Calculations on Cd<sub>3</sub>Se<sub>2</sub>Te (Imm2, no. 44) with MACE-MPA-0 (machine-learned potential) yield a formation energy of -0.58 eV per atom.
With HSE06, we obtain for a Cl<sub>Se</sub> center in Se<sub>4</sub>Ti<sub>5</sub> (I4/m, no. 87) (1 out of 12) a density of states within about 0.4 eV of the Fermi level of 0.508 states/eV per atom.
Calculations on a V<sub>Pt</sub><sup>0</sup> center in F<sub>9</sub>PdPt<sub>2</sub> (P321, no. 150) (36-atom simulation cell, with respect to the elemental phases) with PBEsol (remark: doubtful: a missing or small moment may come from starting with too little spin, or none) yield a formation energy of 1.19 eV.
With PBEsol, we obtain for the (001) surface of B<sub>3</sub>TaV (Cmcm, no. 63) (4.6 Å thick layer) a density of states within about 0.2 eV of the Fermi level of 0.494 states/eV per atom.